Calculated properties

tetragonal In2Ga3N5 [I-4m2], substitutional O on the N site (O_N) (site 2 of 3), 1 in 25 by DFT (r2SCAN) => lattice parameter a 3.312 Å, c 23.73 Å, average distance from the dopant site to its 4 nearest neighbors 2.123 Å, lattice volume change on a per-atom basis 0.573 %
Ta2W3Mo2 [C2/m], Sc substituting for Ta, 25% Sc by DFT (r2SCAN) => lattice parameter a 9.630 Å, b 4.511 Å, c 5.326 Å, average distance from the dopant site to its 14 nearest neighbors 2.966 Å, lattice volume change on a per-atom basis 0.651 %
orthorhombic silicon(IV) sulfide [Ibam], substitutional Se on the Si site (Se_Si), 1 in 12 by r2SCAN+D3(BJ) => lattice parameter a 5.285 Å, b 10.16 Å, c 5.578 Å, average distance from the dopant site to its 4 nearest neighbors 2.371 Å, lattice volume change on a per-atom basis 2.671 %
BaYIn2 [P4/mmm] by DFT (r2SCAN) => lattice parameter a 3.982 Å, c 8.071 Å
pyrite-type PbO2 [Pa-3], Cl substituting for O, 1 in 16 by DFT (r2SCAN) => lattice parameter a 5.466 Å, average distance from the dopant site to its 3 nearest neighbors 2.608 Å, lattice volume change on a per-atom basis 5.395 %
P2S5 [C2/c], Si substituting for P, 1 in 8 by r2SCAN+D3(BJ) => lattice parameter a 12.15 Å, b 6.390 Å, c 9.363 Å, average distance from the dopant site to its 4 nearest neighbors 2.135 Å, lattice volume change on a per-atom basis 1.440 %
cubic HfTiFeIr [F-43m] by DFT-PBEsol => lattice parameter a 6.214 Å
Ti8Al2CN5 [P-3m1] by DFT (r2SCAN) => lattice parameter a 2.992 Å, c 23.42 Å